First-principles data

trigonal Ac$_{2}$TeSe$_{2}$ [#164] / r2SCAN+rVV10 shifted to the HSE06 gap / long-wavelength index of refraction: 2.52 / electronic contribution to the dielectric constant: 6.35 / index of refraction n for 589 nm light: 2.70 / Δn(λ → ∞): 0.035 / birefringence Δn at 589 nm: 0.041 / Abbe number V$_{d}$: 11
monoclinic CsAuF$_{3}$ [#12] / r2SCAN shifted to the HSE06 gap / long-wavelength index of refraction: 1.95 / electronic contribution to the dielectric constant: 3.81 / index of refraction n for 589 nm light: 3.11 / Δn(λ → ∞): 0.506 / birefringence Δn at 589 nm: 2.433 / photon energy at which the direct absorption coefficient reaches 1 μm⁻¹: 2.09 eV
ReNClF5 [P21/m] / r2SCAN+rVV10 shifted to the HSE06 gap / long-wavelength index of refraction: 1.94 / electronic contribution to the dielectric constant: 3.77 / index of refraction n for 589 nm light: 2.03 / Δn(λ → ∞): 0.755 / birefringence Δn at 589 nm: 0.892 / photon energy at which the direct absorption coefficient reaches 1 μm⁻¹: 3.26 eV
trigonal lithium barium phosphate (LiBaPO$_{4}$) [#159] / r2SCAN shifted to the HSE06 gap / long-wavelength index of refraction: 1.64 / electronic contribution to the dielectric constant: 2.67 / index of refraction n for 589 nm light: 1.65 / Δn(λ → ∞): 0.012 / birefringence Δn at 589 nm: 0.013 / Abbe number V$_{d}$: 70